{"compound": "anatase titanium dioxide", "system": "Y_{Ti}-F_{O}, charge 0, atom: F with 2 Ti at 2.15 to 2.17 Å, 1 Y at 2.25 Å and 6 O at 2.67 to 2.73 Å, part of the defect", "method": "PBEsol ΔSCF on r2SCAN geometries", "remark": "such values missed their lab check, which had only other elements", "F 1s binding energy minus that of fluorine substituting for oxygen in charge state +1 [eV]": -0.32}
{"compound": "hydroxylated α-Al2O3(0001) termination with 15.3 μ-OH/nm²", "system": "F atom (bonded to P; accepting 2 H bonds from O; one of 4 alike) of intact adsorbed PF5, coverage 0.73 per nm²", "method": "HSE06 ΔSCF on r2SCAN+rVV10 geometries", "remark": "not checked against measurements; at best metastable, as a reacted form is lower; a bond of the surface opens", "F 1s XPS chemical shift with respect to the F atom of gas-phase PF5 that is bound to P and lies 1.54 Å from its non-hydrogen neighbour [eV]": -4.47}
{"compound": "non-crystalline HfO2 carrying 6.7 OH per nm² of surface", "system": "F atom (bonded to Hf of the surface; accepting an H bond from O) of reacted HF (split into F (on Hf) and H (on O)), coverage 0.84 per nm²", "method": "PBEsol ΔSCF on r2SCAN+rVV10 geometries", "remark": "not checked against measurements; one small patch, and a learned potential made the glass; other products may be lower", "F 1s XPS chemical shift referenced to the F atom bonded to H in the free HF molecule [eV]": -5.55}
{"compound": "clean RuAl(110) surface", "system": "F atom (in C4F3; bonded to C; F-C 1.34 Å) of reacted hexafluorobutadiene (split into 3 × F (on Al and Ru) and C4F3 (on Al and Ru)), coverage 1.00 per nm²", "method": "RPBE ΔSCF on r2SCAN+rVV10 geometries", "remark": "not checked against measurements; other products may be lower", "F 1s CLS w.r.t. C-bound F in C4F6(g) (heavy-neighbour distance 1.35 Å, adsorbate-free surface WF added) [eV]": -2.72}
{"compound": "bare C54-TiSi2(001)", "system": "F atom (bonded to N; one of 3 alike) of intact adsorbed NF3, coverage 0.64 per nm²", "method": "r2SCAN ΔSCF on r2SCAN+rVV10 geometries", "remark": "not checked against measurements; the thin slab distorts; the surface is metastable, as it has a lower form; at best metastable, as a reacted form is lower", "F 1s CLS vs. N-bonded F in gas-phase NF3 (WF of the adsorbate-free surface added) [eV]": -4.29, "initial-state contribution to the fluorine 1s chemical shift from fluorine bonded to nitrogen in NF3 vapour, corrected by adding the adsorbate-free substrate's work function [eV]": 0.38, "F 1s final-state shift (screening part only) vs. N-bonded F in NF3(g), after adding the adsorbate-free surface work function [eV]": -4.67}
{"compound": "pristine Mo(110)", "system": "F atom (bonded to W, and to Mo of the surface; one of 3 alike) of intact adsorbed WF6, coverage 0.89 per nm²", "method": "PBEsol ΔSCF on r2SCAN+rVV10 geometries", "remark": "not checked against measurements; partly dissociated, with a bond stretched by over 18%; at best metastable, as a reacted form is lower", "F 1s CLS vs. W-bonded F in gas-phase WF6 (WF of the adsorbate-free surface added) [eV]": -3.76}
{"compound": "clean surface of InGaZnO4 in the amorphous phase", "system": "F atom (bonded to Si) of intact adsorbed SiF4, coverage 0.86 per nm²", "method": "r2SCAN ΔSCF on r2SCAN+rVV10 geometries", "remark": "not checked against measurements; one small patch, and a learned potential made the glass", "F 1s XPS chemical shift referenced to the F atom bonded to Si in the free SiF4 molecule [eV]": -3.62, "initial-state F 1s chemical shift referenced to Si-bonded F in the free SiF4 molecule [eV]": -2.21, "F 1s core-level shift minus its initial-state part, relative to F bonded to Si in gas-phase SiF4 [eV]": -1.41}
{"compound": "SiO2 (amorphous, dried, strained and exposed Si, free OH: 1.4/nm²)", "system": "F atom (bonded to Si of the surface; F-surface Si 1.58 Å) of reacted NF3 (split into FNO (with O from the slab, with no bond to the surface) and 2 × F (on Si)), coverage 0.69 per nm²", "method": "r2SCAN ΔSCF on r2SCAN+rVV10 geometries", "remark": "not checked against measurements; one small patch, and a learned potential made the glass; the surface is metastable, as it has a lower form; other products may be lower", "F 1s XPS chemical shift referenced to the F atom bonded to N in the free NF3 molecule [eV]": -2.23, "initial-state F 1s chemical shift referenced to N-bonded F in the free NF3 molecule [eV]": -1.71, "F 1s core-level shift minus its initial-state part, relative to F bonded to N in gas-phase NF3 [eV]": -0.52}
{"compound": "pristine Rh(111)", "system": "F atom (bonded to S; one of 2 alike) of intact adsorbed SF4, coverage 1.01 per nm²", "method": "PBEsol ΔSCF on r2SCAN+rVV10 geometries", "remark": "not checked against measurements", "F 1s CLS w.r.t. S-bound F in SF4(g) (heavy-neighbour distance 1.56 Å, adsorbate-free surface WF added) [eV]": -4.94}
{"compound": "bare Ru(0001)", "system": "F atom (bonded to S; one of 2 alike) of intact adsorbed SF4, coverage 0.99 per nm²", "method": "RPBE ΔSCF on r2SCAN+rVV10 geometries", "remark": "not checked against measurements; at best metastable, as a reacted form is lower", "F 1s CLS w.r.t. S-bound F in SF4(g) (heavy-neighbour distance 1.56 Å, adsorbate-free surface WF added) [eV]": -5.51}
{"compound": "amorphous Si3N4 surface with 4.3 NH2 and 4.3 NH groups per nm²", "system": "F atom (in C5HF6O2, which has no bond to the surface; bonded to C; one of 6 alike) of reacted hexafluoroacetylacetone (enol) (split into C5HF6O2 (with no bond to the surface) and H (on N)), coverage 0.86 per nm²", "method": "HSE06 ΔSCF on r2SCAN+rVV10 geometries", "remark": "not checked against measurements; one small patch, and a learned potential made the glass; the surface is metastable, as it has a lower form; other products may be lower", "F 1s core-level shift vs. C-bonded F lying 1.35 Å from its non-hydrogen neighbour in gaseous Hhfac [eV]": -2.31}
{"compound": "clean NiAl(110) surface", "system": "F atom (bonded to Al of the surface; one of 2 alike) of reacted ClF3 (split into Cl (on Al and Ni) and 3 × F (on Al)), coverage 1.08 per nm²", "method": "r2SCAN ΔSCF on r2SCAN+rVV10 geometries", "remark": "not checked against measurements; other products may be lower", "F 1s core-electron binding energy (CEBE) shift, with the work function of the surface without adsorbate added, vs. the mean CEBE of the inequivalent F atoms attached to Cl in an isolated ClF3 molecule [eV]": -5.06, "initial-state part of the F 1s shift (relative to F bonded to Cl in gaseous ClF3, the mean over its unlike such atoms, after adding the adsorbate-free surface's work function) [eV]": -2.96, "final-state (screening) part of the F 1s shift (relative to F bonded to Cl in gaseous ClF3, the mean over its unlike such atoms, after adding the adsorbate-free surface's work function) [eV]": -2.10}